Calculated properties

* orthorhombic La4PtIn3 (Pmm2, #25): HSE12s density of states N(E) averaged over approximately EF ± 0.2 eV 0.711 states/eV per atom